Simulation summary

RuSi in Pm-3m, Na_Si, Δμi ≤ 0 and vacancy E_f ≥ 0 as the only bounds on the rich limits, no limits from other compounds
functional: RPBE on r²SCAN geometries
remark: not checked against measurements; may not be converged with the cell's size
solution energy (Ru-rich, Na from bulk Na): 1.13 eV
solution energy (Si-rich, Na from bulk Na): 1.60 eV

cubic rocksalt (B1) GaN with beryllium and tin substituting 12.5% and 12.5% of the cations, respectively, fully relaxed, single Ga36Be6Sn6N48 SQS
functional: DFT-PBEsol
remark: not checked against measurements
lattice constant a: 4.284 Å

Al on Ga's site near the interface of amorphous Al2O3 on amorphous InGaZnO4, 2.2 Å into the amorphous InGaZnO4 from interface 1, at a site bonded to 5 O
functional: hybrid DFT (HSE06)
remark: one site in one model; this method missed its lab check
isotropic O-17 hyperfine coupling of the atom with the most spin (charge state +1): -71.0 MHz

clean Si0.75Ge0.25(001)-2×1 slab, band of the rock of AsH2 bonded to Si (one mode per cell) at the reacting site after the step AsH3(g) → AsH2* + H* (at the two atoms of one dimer (bare Si and bare Si)), 2.4 nm² supercell
functional: DFT-PBEsol
remark: not checked against measurements; the product may have lower forms; rough, from few k-points
infrared intensity (per cell, summed over both in-plane directions): 77 km/mol

α-cristobalite SiO2(101) with 4.9 single silanols per nm², reaction O-BMe2* + O3 → O-BMe(OOOMe)* (oxidant's insertion; following O-H* + BMe3 → O-BMe2* + CH4; the grafted B is bonded to one O of the surface), 1.63 nm² cell
functional: r²SCAN+rVV10
remark: other bonds change too
B-O distance at the transition state (a bond that the reaction forms): 2.03 Å
C-O distance at the transition state (a bond that the reaction forms): 4.02 Å
B-C distance at the transition state (a bond that the reaction breaks): 1.61 Å
lower bound on the transition state's imaginary frequency: 239 cm-1

the product complex of the gas-phase ligand exchange SnHCl + AlH3 → SnH2 + AlH2Cl, singlet
functional: PW6B95-D3(BJ)//ωB97X-D3(BJ)
remark: not checked against measurements
enthalpy at 298 K relative to the separated reactants: -175.7 kJ/mol

clean (001) face of TiSi2 in the C54 structure, C atom (in C5H5; bonded to H and 2 C, and to Ti of the surface; one of 5 alike) of reacted HfCp(NMe2)3 (split into C6H18HfN3 (on Si and Ti) and C5H5 (on Ti)), surface concentration Γ = 0.64 nm⁻²
functional: r²SCAN ΔSCF on r²SCAN+rVV10 geometries
remark: its lab check passed, but had no case like this; the thin slab distorts; the surface is metastable, as it has a lower form; other products may be lower
core-level C 1s binding energy (from the Fermi level, calibrated to one measured line): 284.48 eV

coordination of the C6H6NO6³⁻ ligand to [Co(H2O)6]²⁺ that forms [Co(C6H6NO6)(H2O)2]⁻ and liberates 4 H2O under aqueous conditions, ligand, in any protonation state: nitrilotriacetate
functional: ωB97M-V/C-PCM//B3LYP-D4 with no outer waters
remark: the same calculation in ωB97M-V/SMD missed its lab check
log10 of the binding constant at 25 °C: 41.3